Computed values

- luzonite-type Ga3AlAs4, Bi on Al's site, an ordered alloy: DFT (r2SCAN) Bader charge of the Bi atom (defect charge +2) 0.61 e, Bader charge of the Bi atom (defect charge +1) 0.66 e, Bader charge of the Bi atom (defect charge 0) 0.70 e
- clean InSb(110), neutral Bi atom on Sb's site, 1.80 nm² cell: r2SCAN+rVV10 Bader charge of the Bi atom (in the top atomic layer) -0.29 e, Bader charge of the Bi atom (in the second atomic layer) -0.44 e, Bader charge of the Bi atom (in the third atomic layer) -0.45 e, Bader charge of the Bi atom (in the fourth atomic layer) -0.44 e, Bader charge of the Bi atom (in the sixth atomic layer) -0.44 e